Computed values

GGA-PBEsol gives a neutral O interstitial in Sr2CuAsO6 in Fm-3m (40-atom cell) a largest shift of a host atom of 0.339 Å.